- orthorhombic Zr2Zn2Ga in #65: r2SCAN meta-GGA mean imaginary dielectric constant ε₂ due to interband transitions at wavelengths of 800 to 2500 nm 34
- ScPd6Cu5 in Cmmm: r2SCAN meta-GGA mean imaginary dielectric constant ε₂ due to interband transitions at wavelengths of 800 to 2500 nm 34
- MgZr2Ru5B2 in P4/mbm: r2SCAN meta-GGA mean imaginary dielectric constant ε₂ due to interband transitions at wavelengths of 800 to 2500 nm 42
- orthorhombic Ca2LaZn4Si4 in #71: r2SCAN meta-GGA mean imaginary dielectric constant ε₂ due to interband transitions at wavelengths of 800 to 2500 nm 15
- tetragonal Fe4Zn in #87: r2SCAN meta-GGA mean imaginary dielectric constant ε₂ due to interband transitions at wavelengths of 800 to 2500 nm 22
- orthorhombic ScPd5Cu2 in #55: r2SCAN meta-GGA mean imaginary dielectric constant ε₂ due to interband transitions at wavelengths of 800 to 2500 nm 44
- orthorhombic LiPrSn2 in #63: r2SCAN meta-GGA mean imaginary dielectric constant ε₂ due to interband transitions at wavelengths of 800 to 2500 nm 33
- LaCoGa in P21/c: r2SCAN meta-GGA mean imaginary dielectric constant ε₂ due to interband transitions at wavelengths of 800 to 2500 nm 28